First-principles data

[r²SCAN+rVV10] Fe(110) slab with an adatom, added Fe atom (originally bonded to 4 Fe), in-plane supercell area: 1.44 nm2: Fe Bader charge = 0.10 e, shortest surface bond of the Fe atom = 2.33 Å
[r2SCAN] rhombohedral NbLiO3 [R3c], Fe dopant on a Nb site (FeNb) (remark: this charge state isn't settled): iron Bader net charge at a total defect charge of +6 = 1.92 e, iron Bader net charge at a total defect charge of -4 = 1.60 e, iron Bader net charge at a total defect charge of -5 = 1.59 e
[r2SCAN] ceria (CeO2) [Fm-3m], interstitial Fe (remark: this charge state isn't settled): iron Bader net charge at a total defect charge of +6 = 1.86 e, iron Bader net charge at a total defect charge of +4 = 1.67 e